{"compound": "Sc2AlGe2", "space_group": "Immm", "method": "r²SCAN", "avg. Im ε_inter for λ from 800 to 2500 nm": 19}
{"compound": "intermetallic Rh8Ir", "space_group": "I4/mmm, tetragonal", "method": "r²SCAN", "avg. Im ε_inter for λ from 800 to 2500 nm": 65}
{"compound": "LiCaGe", "space_group": "Pnma", "method": "r²SCAN", "avg. Im ε_inter for λ from 800 to 2500 nm": 21}
{"compound": "La3CO2", "space_group": "Immm, orthorhombic", "method": "r²SCAN", "avg. Im ε_inter for λ from 800 to 2500 nm": 5.1}
{"compound": "intermetallic RhPdSn6", "space_group": "C2/m, monoclinic", "method": "r²SCAN", "avg. Im ε_inter for λ from 800 to 2500 nm": 65}
{"compound": "ScRh2Ge (scandium rhodium germanide)", "space_group": "P4/mmm, tetragonal", "method": "r²SCAN", "avg. Im ε_inter for λ from 800 to 2500 nm": 27}
{"compound": "intermetallic HfNiGa", "space_group": "P-62m, hexagonal", "method": "r²SCAN", "avg. Im ε_inter for λ from 800 to 2500 nm": 22}
{"compound": "Y2ScRh5Si2 (yttrium scandium rhodium silicide)", "space_group": "P4/mbm, tetragonal", "method": "r²SCAN", "avg. Im ε_inter for λ from 800 to 2500 nm": 33}
{"compound": "Dy2MgSi2 (dysprosium magnesium silicide)", "space_group": "P4/mbm, tetragonal", "method": "r²SCAN", "avg. Im ε_inter for λ from 800 to 2500 nm": 17}
{"compound": "intermetallic SrGa2Al2", "space_group": "P4/nmm, tetragonal", "method": "r²SCAN", "avg. Im ε_inter for λ from 800 to 2500 nm": 21}
{"compound": "intermetallic CaTiNi2", "space_group": "P4/mmm, tetragonal", "method": "r²SCAN", "avg. Im ε_inter for λ from 800 to 2500 nm": 37}
{"compound": "intermetallic MoRh2Pd", "space_group": "Pmmn, orthorhombic", "method": "r²SCAN", "avg. Im ε_inter for λ from 800 to 2500 nm": 62}
{"compound": "intermetallic Sc2Zn3Al3", "space_group": "Pmmm, orthorhombic", "method": "r²SCAN", "avg. Im ε_inter for λ from 800 to 2500 nm": 28}
{"compound": "RuIr5", "space_group": "P4/mmm", "method": "r²SCAN", "avg. Im ε_inter for λ from 800 to 2500 nm": 50}
{"compound": "LaYAlSi (lanthanum yttrium aluminum silicide)", "space_group": "Amm2, orthorhombic", "method": "r²SCAN", "avg. Im ε_inter for λ from 800 to 2500 nm": 20}
{"compound": "SrRuRhSb2 (strontium ruthenium rhodium antimonide)", "space_group": "I-4m2, tetragonal", "method": "r²SCAN", "avg. Im ε_inter for λ from 800 to 2500 nm": 23}
{"compound": "Zr2Al4C5", "space_group": "R-3m", "method": "r²SCAN", "avg. Im ε_inter for λ from 800 to 2500 nm": 7.8}
{"compound": "intermetallic PtAgZn2", "space_group": "Pmmm, orthorhombic", "method": "r²SCAN", "avg. Im ε_inter for λ from 800 to 2500 nm": 21}
{"compound": "Zr6NiC4", "space_group": "Cmcm", "method": "r²SCAN", "avg. Im ε_inter for λ from 800 to 2500 nm": 34}
{"compound": "Ca2Zn3Ga4Si (calcium zinc gallium silicide)", "space_group": "P-4m2, tetragonal", "method": "r²SCAN", "avg. Im ε_inter for λ from 800 to 2500 nm": 23}
{"compound": "ScRh6Si4", "space_group": "P-6m2", "method": "r²SCAN", "avg. Im ε_inter for λ from 800 to 2500 nm": 34}
{"compound": "intermetallic Co6RhPt", "space_group": "P-6m2, hexagonal", "method": "r²SCAN", "avg. Im ε_inter for λ from 800 to 2500 nm": 36}
{"compound": "intermetallic YPd8In2", "space_group": "C2/m, monoclinic", "method": "r²SCAN", "avg. Im ε_inter for λ from 800 to 2500 nm": 41}
{"compound": "Fe4Ni2GeSi", "space_group": "P-4m2", "method": "r²SCAN", "avg. Im ε_inter for λ from 800 to 2500 nm": 16}
{"compound": "Mg2Ir5SnB2 (magnesium iridium tin boride)", "space_group": "P4/mbm, tetragonal", "method": "r²SCAN", "avg. Im ε_inter for λ from 800 to 2500 nm": 25}
{"compound": "Y2AuSb4 (yttrium gold antimonide)", "space_group": "P-4m2, tetragonal", "method": "r2SCAN+rVV10", "avg. Im ε_inter for λ from 800 to 2500 nm": 23}
{"compound": "intermetallic Sc6MgNi5", "space_group": "Cmmm, orthorhombic", "method": "r²SCAN", "avg. Im ε_inter for λ from 800 to 2500 nm": 25}
{"compound": "Sr2Pt4CuP3", "space_group": "P-4m2", "method": "r²SCAN", "avg. Im ε_inter for λ from 800 to 2500 nm": 18}
{"compound": "Sc2MoIr5B2 (scandium molybdenum iridium boride)", "space_group": "P4/mbm, tetragonal", "method": "r²SCAN", "avg. Im ε_inter for λ from 800 to 2500 nm": 23}
{"compound": "intermetallic Ba2CaAu4Sn3", "space_group": "P-4m2, tetragonal", "method": "r²SCAN", "avg. Im ε_inter for λ from 800 to 2500 nm": 27}
{"compound": "intermetallic Ba3MgGa4", "space_group": "Pmmn, orthorhombic", "method": "r²SCAN", "avg. Im ε_inter for λ from 800 to 2500 nm": 24}
{"compound": "EuScAs (europium scandium arsenide)", "space_group": "I4/mmm, tetragonal", "method": "r²SCAN", "avg. Im ε_inter for λ from 800 to 2500 nm": 13}